Simulation summary

compound  symmetry  system  functional  remark  result
Ga2NP  Pmn21  -  r2SCAN+D4  -  formation enthalpy -0.4 eV atom⁻¹
Fr2CuCl5  P4/mmm  -  PBEsol  -  magnetization M 0.1 μB/atom
Sn2CdO2Cl2  C2/m  -  HSE06  -  calculated VBM–CBM gap 2.9 eV
palladium indium germanide Pd3In2Ge  P6/mmm  -  LDA  -  DOS within ~0.2 eV of EF 0.524 states/eV per atom
LiScSn2O6  R3  -2.4% uniaxial strain along [0001]  r2SCAN  -  atomic volume 11 Å³ per atom
scandium gallium nitride ScGaN2  P4/nmm  in the ScAlN2 lattice  HSE06  -  calculated VBM–CBM gap 1.4 eV
LiCuHgSnS4  I-4  -  PBEsol  -  effective mass of electrons 0.10 m0
rubidium mercury bismuth fluoride RbHgBiF6  P312  -  LDA  doubtful: it includes the strain energy of another functional's geometry  formation enthalpy -2.3 eV atom⁻¹
V-Pd-Ni compound VPdNi  P-6m2  -  HSE06  -  min. optical phonon freq. at Γ (imag. as negative) -41.51 1/cm
Zn5S4Te  P3m1  -3% [1-100] uniaxial strain  PBEsol  -  atomic volume 21 Å³ per atom
titanium platinum phosphide TiPt5P  P4/mmm  -  PBEsol  -  incompressibility 249 GPa
TiLiB  Cmcm  -  PBEsol  -  atomic volume 13 Å³ per atom